Calculations on lanthanum incorporated on the strontium sublattice (4-fold site) in Sr<sub>5</sub>Si<sub>2</sub>Se [#123] (10% La) with PBEsol yield an average distance from the impurity site to the 4 nearest atoms of 3.119 Å and an atomic volume change ΔΩ/Ω<sub>0</sub> of 1.137 %.

With PBE, we obtain for the Nb<sub>3</sub>CN<sub>2</sub> (010) surface [#71] (8.9 Å film) a surface formation energy of 1.27 J/m².

With SevenNet-l3i5 (machine-learned potential), we obtain for Ag<sub>2</sub>Sb<sub>2</sub>Te<sub>3</sub>Se [#139] (remark: doubtful: the cell and its end members may not have kept one structure) an enthalpy of mixing ΔH<sub>mix</sub> from the P4/mmm end members AgSbTe<sub>2</sub> and AgSbSe<sub>2</sub> of 3.129 meV per atom.

With PET-MAD-S 1.6 (machine-learned potential), we obtain for the dimagnesium plumbide (10-10) surface [#164] (14.7 Å film) a surface formation energy of 0.48 J/m².